First-principles data

DFT (r2SCAN) gives the (111) surface of half-Heusler TiCoSb (F-43m) (ending in Ti over Co) a work function Φ of 3.63 eV. DFT (r2SCAN) gives the (101) surface of SrIrGe3 (I4mm) (ending in half a plane of Sr over Ge and Ir) a work function Φ of 2.98 eV. DFT (r2SCAN) predicts that the (001) surface of Ca2Mn3CuGe4 (P-4m2) (ending in Ca over Ge and MnCu) has a work function Φ of 2.44 eV. DFT (r2SCAN) predicts that a PtSn4-type Sn4Ir(110) slab (top layer Sn, then Sn and Ir) has a work function Φ of 4.26 eV. DFT (r2SCAN) gives a C15 Fe2Hf(100) slab (Fd-3m) (top layer 2 Fe, then Hf) a work function Φ of 3.92 eV. DFT (r2SCAN) gives an Al20V2Gd(110) slab (Fd-3m) (top layer GdVAl5, then 5 Al) a work function Φ of 4.14 eV. r2SCAN+rVV10 predicts that a Ca5As3(10-11) slab (P6_3/mcm) (top layer half a plane of Ca, then As) has a work function Φ of 3.13 eV. DFT (r2SCAN) predicts that a Sn3Zr5Se(0001) slab (P6_3/mcm) (top layer ZrSe (out of Zr2Se), then Zr3Sn3) has a work function Φ of 3.74 eV. DFT (r2SCAN) predicts that a Cu3Pd4Mg(101) slab (P4/mmm) (top layer 2 Pd, then 2 Cu) has a work function Φ of 4.68 eV. DFT (r2SCAN) gives an Ag2Ba5(110) slab (C2/c) (top layer Ba, then BaAg) a work function Φ of 2.30 eV. DFT (r2SCAN) gives a La3SrO4Se3(010) slab (Amm2) (top layer La3SrO4Se3, then La3SrO4Se3) a work function Φ of 3.26 eV. DFT (r2SCAN) predicts that an orthorhombic Ruddlesden–Popper Ni3La4O10(010) slab (Cmce) (top layer O, then La) has a work function Φ of 2.86 eV.